Computed values

DFT (r2SCAN) run on ordered AlAs₀.₈₇₅Sb₀.₁₂₅ (Pm), +2.4% uniaxial strain along [010] finished: longest distance from Sb to its first shell of neighbours = 2.641 Å, mean transverse strain = -0.574 %
DFT (PBEsol) run on InGaPSb (Pmm2), -2.4% biaxial strain in the (100) plane finished: longest distance from Sb to its first shell of neighbours = 2.737 Å, strain normal to the (100) plane = 1.805 %
DFT (PBEsol) run on GaAl2AsSb2 (Imm2), at 4.5 GPa finished: longest distance from Sb to its first shell of neighbours = 2.613 Å, change in volume = -6.483 %
PBE+D3(BJ) run on SbSBr (antimony sulfide bromide) (Pnma) finished: longest distance from Sb to its first shell of neighbours = 2.942 Å
DFT (PBE) run on TaSbO₅ (Cmcm) finished: longest distance from Sb to its first shell of neighbours = 1.939 Å
DFT (r2SCAN) run on Ag₃In₃SnSb (Pm), +2.4% biaxial strain in the (010) plane finished: longest distance from Sb to its first shell of neighbours = 3.034 Å, strain normal to the (010) plane = -3.777 %
PBE+D3(BJ) run on TaSbSe5 (Pm), at 1 GPa finished: longest distance from Sb to its first shell of neighbours = 2.649 Å, change in volume = -12.03 %
rev-vdW-DF2 run on AlBSb2 (Pmma) finished: longest distance from Sb to its first shell of neighbours = 2.244 Å
PBE+D3(BJ) run on BiSb₃Te₆ (Pm), -2% uniaxial strain along [010] finished: longest distance from Sb to its first shell of neighbours = 3.198 Å, mean transverse strain = 0.640 %
PBE+D3(BJ) run on Bi₂Sb₂S₃Te₃ (Cm), +1% biaxial strain in the (010) plane finished: longest distance from Sb to its first shell of neighbours = 2.747 Å, strain normal to the (010) plane = -0.572 %
rVV10 run on SbBN₂ (C2/m), -2.4% biaxial strain in the (100) plane finished: longest distance from Sb to its first shell of neighbours = 2.087 Å, strain normal to the (100) plane = 1.899 %
DFT (PBEsol) run on ordered Ga₀.₇₅Al₀.₂₅Sb (Cm), +1.2% biaxial strain in the (001) plane finished: longest distance from Sb to its first shell of neighbours = 2.688 Å, strain normal to the (001) plane = -0.901 %